Calculated properties

Task: estimate the PET-OMAD-S (machine-learned potential) result for In2Ga2SbAs3 [P4mm].
Answer: ΔHf -0.01 eV per atom

Q: What does PET-OMAD-S (machine-learned potential) give for CuCd2GaSe4 [I-42m]?
A: The ΔHf is -0.49 eV per atom.